First-principles data

Cd4S2SeTe [I-42m]; Stillinger-Weber (force field); volume per atom: 27.7 Å³ per atom
Ga2AlPAs2 [P3m1]; mBJ; calculated VBM–CBM gap: 2.01 eV
In2CdF4 [I4/mmm], +1.2% biaxial strain in the (001) plane; DFT-LDA (remark: without LO-TO splitting); maximum zone-center phonon frequency (no LO-TO splitting): 375 cm-1
MgSn2Se3 [P-3m1]; TPSS; calculated VBM–CBM gap: 0.00 eV
LaPdMnGe2 [I-4m2], at 20 GPa; DFT (PBEsol); lattice constant a: 4.033 angstrom; cell parameter along the c axis: 9.996 angstrom; volumetric mass density: 9.100 g/cm^3; mean nearest-neighbour distance: 2.534 angstrom; shortest La–neighbor distance in the first coordination shell: 3.092 angstrom; maximum first-shell La–neighbour separation r_max: 3.211 angstrom
Mg2HfO4 [Fd-3m]; DFT (PBEsol) (remark: without LO-TO splitting); maximum zone-center phonon frequency (no LO-TO splitting): 777 cm-1
NaRbSe [P4/nmm]; vdW-DF-cx; electron band mass: 0.25 m_0
WMo2Cr [F-43m]; DFT (PBEsol); E_f: 0.05 eV per atom